LiCdAsO4 [Cmcm]
functional: HSE06
theoretical least direct gap: 4.27 eV
theoretical band gap with spin-orbit coupling: 3.99 eV

barium metasilicate [#14]
functional: G0W0 from r2SCAN
theoretical band gap by G0W0: 7.73 eV

TlYB2O6 [#148]
functional: HSE06
net magnetic moment: 0.00 μB per atom

ZrCaN2 [#141]
functional: r2SCAN
density: 5.03 g/cm³
energy above competing phases: 91 meV/atom
cohesive energy: 6.01 eV/atom

Ruddlesden-Popper HfSr2O4, non-spin-polarized
functional: r2SCAN+rVV10
formation energy: -3.49 eV per atom

Sc8PtIn23 [P4/mmm]
functional: r2SCAN
net magnetic moment: 0.00 μB per atom

In2Y6O [#225], face: (1 0 0)
functional: r2SCAN
surface energy of the lowest termination of (100): 0.85 J/m²
work function of the lowest termination of (100): 2.99 eV

Ti7NbN8 [Fm-3m]
functional: r2SCAN
formation energy: -1.84 eV per atom

Mg2MnIr5B2 [P4/mbm], (001) surface
functional: r2SCAN
surface energy: 2.68 J/m²

IrNiSr (001) surface [#74]
functional: RPBE
adsorption energy of CO by RPBE: -2.94 eV

NiCaSi [#14]
functional: r2SCAN
net magnetic moment: 0.00 μB per atom

Na3AgO2 [Ibam]
functional: HSE06
theoretical band gap: 2.27 eV

Th4Ge3Sb (201) surface [#65]
functional: r2SCAN
work function: 3.67 eV

GaNa6As3 (001) surface [#2]
functional: RPBE
adsorption energy of whole CO2 in RPBE: -0.76 eV

Bi3O2Se3 [#139], interstitial iron
functional: the study of a defect (r2SCAN+rVV10, against HSE06's band edges)
defect's formation energy in mid-gap, under the growth that favours it: 1.70 eV
interstitial's formation energy in mid-gap, from its element: -0.10 eV

Ba2KO (001) surface [#67]
functional: r2SCAN
adsorption energy of whole NH3 in r2SCAN: -0.52 eV